{"compound": "amorphous HfO2 with 6.7 OH per nm²", "system": "ZrCl4 adsorbed on a full inhibitor layer of aniline (bound by aniline + OH* → C6H6N* + H2O; 4.2 per nm²), less one molecule per cell,, 1.19 nm² cell, gas at 10 Pa", "method": "transition-state theory on ωB97M-V//r2SCAN+rVV10", "remark": "not checked against measurements; one patch of a glass that a learned potential made; with estimated vibrations", "base-10 logarithm of the equilibrium fractional coverage of the intact adsorbate at 250 °C, without reactions": 0.0}
{"compound": "a-SiO2 (4.1 OH/nm²)", "system": "reaction [C2H3O2]* + Mo(MeCp)(CO)2(NO) → [C2H3O2]Mo(MeCp)(CO)(NO)* + CO (Mo(MeCp)(CO)2(NO) = dicarbonyl(methylcyclopentadienyl)(nitrosyl)molybdenum) at a full inhibitor layer of acetic acid (bound by AcOH + OH* → C2H3O2* + H2O; 3.4 per nm²), less one molecule per cell,, 1.45 nm² cell", "method": "HSE06-D3(BJ)//r2SCAN+rVV10", "remark": "not checked against measurements; one patch of a glass that a learned potential made; the slab has a lower form", "E(adsorbed products) − E(separated reactants) [eV]": 0.75}
{"compound": "bare TiN(100) surface", "system": "reaction RuO4 → RuO3* + O* at a full inhibitor layer of methanethiol (bound by MeSH → CH3S* + ½ H2; 6.2 per nm²), 1.78 nm² cell", "method": "r2SCAN+rVV10", "remark": "not checked against measurements; includes a rearrangement of the surface", "E(adsorbed products) − E(separated reactants) [eV]": -5.26}